First-principles data

When the aqueous reaction HF + Ge(OH)(GeH3)3 → H2O + GeF(GeH3)3 (undissociated molecules at 1 mol/L in pure water, no explicit solvent) is calculated with DLPNO-CCSD(T)/CBS//B3LYP-D4 plus ωB97M-V/SMD solvation (remark: checked against only a few measurements; the continuum hydrates HF too weakly), the ΔG_rxn at 25 °C is -28.2 kJ mol⁻¹.